{"formula": "acetic acid adsorbed on α-cristobalite SiO2(101) with 4.9 single silanols per nm²", "case": "coverage 0.61 per nm², intact", "xc": "RPA+rSE@PBEsol//r2SCAN+rVV10", "remark": "the same calculation in CCSD(T)-corrected RPA+rSE missed its lab check", "adsorption energy (negative if bound) [eV]": -0.86}